Computed values

At the PET-OMAD-S (machine-learned potential) level, an Y_Zr center in lead zirconate (PbZrO₃) [Imma] (1-in-6 replacement) shows a substitution energy of 1.51 eV. At the PET-MAD-S 1.6 (machine-learned potential) level, a S_P center (site 1 of 2) in P₃Sc₄Te [P6₃/mmc] (1-in-18 replacement) shows a substitution energy of -0.99 eV. According to PET-OMat-S (machine-learned potential), a Mn_Ti center in CoSiTi [P6̄2m] (1-in-9 replacement) has a substitution energy of 1.13 eV. According to DFT (r2SCAN), Cl substituting for O (next to 2 Ru) in Ba3ZrRu2O9 [P63/mmc] (1 in 18) has a substitution energy of 1.90 eV. According to SevenNet-0 (machine-learned potential), a Se_Sb center in AsGaInSb [P222₁] (1-in-8 replacement) has a substitution energy of -0.78 eV. According to SCAN+rVV10, a Sb_Se center (site 1 of 2) in Ge₄Se₂SnTe₃ [R3m] (1-in-8 replacement) (remark: doubtful: it includes the strain energy of another functional's geometry) has a substitution energy of 0.76 eV. According to r²SCAN+D3(BJ), Br substituting for Te (site 3 of 6) in BiInSb2Te6 [Cm] (1 in 18) has a substitution energy of -0.33 eV. At the DFT-PBEsol level, As substituting for Se (site 2 of 3) in Cd3Se2Te [Fdd2] (1 in 8) shows a substitution energy of 1.85 eV.